Simulation summary

HSE03 gives MgMnCo2 (P4/mmm) (-2.25% biaxial strain in the (001) plane, other dimensions held) (remark: doubtful: it relaxed to a cell whose proportions differ from the given one's by over 8%) a density of states within about 0.2 eV of the Fermi level of 0.449 states/eV per atom, a spin polarisation near the Fermi level of -34.17 %, a largest spin moment on one atom of 4.038 μB, an energy relative to the unstrained cell of 8.134 meV/atom and a mean in-plane stress, positive in tension of -3.871 GPa. HSE06 predicts that MoAu₅ (Cmmm, orthorhombic) (remark: not the ground state) has a density of states within about 0.2 eV of the Fermi level of 0.311 states/eV per atom, a spin polarisation near the Fermi level of -7.58 % and a largest spin moment on one atom of 3.020 μB. HSE06 predicts that La2Ni2AlSi (P4mm) has a density of states within about 0.2 eV of the Fermi level of 0.452 states/eV per atom, a shear modulus (Hill average) of 23.58 GPa, a Young's modulus (Hill average) of 61.89 GPa, an elastic constant C11 of 135.1 GPa, an elastic constant C12 of 37.27 GPa and an elastic constant C13 of 37.54 GPa. MS2 predicts that Cu3Rh2Pt (P3m1) has a density of states within about 0.2 eV of the Fermi level of 1.113 states/eV per atom. PBEsol predicts that BaMg₃La₂ (P4/mmm, tetragonal) has a density of states within about 0.2 eV of the Fermi level of 0.926 states/eV per atom. LDA gives Sn2GeSi (Fmm2) (-0.5% biaxial strain in the (100) plane) a density of states within about 0.2 eV of the Fermi level of 0.120 states/eV per atom. PBEsol predicts that Nb₂WTaC₄ (Cm, monoclinic) has a density of states within about 0.2 eV of the Fermi level of 0.645 states/eV per atom, a shear modulus (Hill average) of 161.8 GPa, a Young's modulus (Hill average) of 415.0 GPa, a Poisson's ratio (Hill average) of 0.282, a longitudinal speed of sound in a polycrystal of 6.888 km/s and a transverse speed of sound in a polycrystal of 3.794 km/s. HSE06 gives TiMoRu2 (Cmcm) (on the lattice of TiTaRu2) a density of states within about 0.2 eV of the Fermi level of 0.613 states/eV per atom. r²SCAN gives Hf₂RuAl₃ (R-3m, rhombohedral) a density of states within about 0.2 eV of the Fermi level of 0.728 states/eV per atom, a Drude plasma energy (mean over directions) of 4.029 eV, a Drude plasma energy (in the basal plane) of 3.865 eV, a Drude plasma energy (along c) of 4.339 eV, a resistivity times mean free path, ρλ (mean over directions) of 12.42 10⁻¹⁶ Ω m² and a resistivity times mean free path, ρλ (in the basal plane) of 13.47 10⁻¹⁶ Ω m². HSE06 gives L12 TaAl₃ a density of states within about 0.2 eV of the Fermi level of 0.452 states/eV per atom and a mean Fermi velocity of 6.615 10⁵ m/s. r²SCAN+SOC gives SrHg₃Ga (I4mm, tetragonal) (+1.5% uniaxial deformation along [100]) a density of states within about 0.2 eV of the Fermi level of 0.418 states/eV per atom. r²SCAN predicts that Ti₅Mo (Cmmm, orthorhombic) has a density of states within about 0.2 eV of the Fermi level of 1.276 states/eV per atom. r²SCAN predicts that Ti₂V₃Pd (R-3m, rhombohedral) has a density of states within about 0.2 eV of the Fermi level of 0.832 states/eV per atom. LDA gives YRu₂RhB₂ (Cmmm, orthorhombic) a density of states within about 0.2 eV of the Fermi level of 0.552 states/eV per atom. LDA predicts that Ta₂WCN₂ (Cm, monoclinic) has a density of states within about 0.2 eV of the Fermi level of 0.090 states/eV per atom. SCAN gives Hf₃ZrC₄ (P4/mmm, tetragonal) a density of states within about 0.2 eV of the Fermi level of 0.126 states/eV per atom.